{"compound": "Cd1 Cl6 Na2 Sn1", "space_group": "R3", "system": "Vac_Na^0 (site 2 of 2), 40-atom host supercell", "method": "HSE06", "calculated largest gap near EF [eV]": 3.260, "calculated energy separation between the highest filled and lowest empty states [eV]": 0.000}
{"compound": "Ni5 Pt1 Se8", "space_group": "I-4m2", "system": "Vac_Ni^0 (6-fold site), 28-atom host supercell", "method": "r2SCAN", "average outward displacement of the defect's nearest neighbors [Å]": -0.013, "maximum host-atom displacement [Å]": 0.072}
{"compound": "MnCuFe8Pd4Ni2", "space_group": "I4/mmm", "method": "r2SCAN", "total magnetic moment per atom [μ_B/atom]": 1.83}
{"compound": "RuB", "space_group": "P-6m2", "system": "(11-20) surface, 7.1 Å film", "method": "HSE06", "electronic density of states near the Fermi level (within about 0.2 eV) [states/eV per atom]": 0.253}
{"compound": "ordered TaAs0.4P0.6", "space_group": "P-6m2", "system": "Si_As, site fraction 1/6", "method": "rev-vdW-DF2", "remark": "doubtful: it includes the strain energy of another functional's geometry", "substitutional energy [eV]": 0.90}
{"compound": "Pt1 Ru2 Sc3", "space_group": "P4/mmm", "system": "(101) slab, 12.2 Å thick", "method": "r2SCAN+SOC", "workfunction [eV]": 3.35}
{"compound": "Cr1 N1", "space_group": "P63/mmc", "system": "(11-20) slab, 6.6 Å thick", "method": "PET-OMat-S (machine-learned potential)", "surface energy σ [J/m2]": 2.31}
{"compound": "Al1 In2 Mg9", "space_group": "P4/mmm", "system": "Ga_Mg (site 1 of 4), site fraction 1/36", "method": "SOGGA", "substitutional energy [eV]": -0.14}